chalcopyrite CuBS2, -1.2% biaxial strain in the (001) plane by GLLB-SC -> m_h* (harmonic average over directions) 0.596 mₑ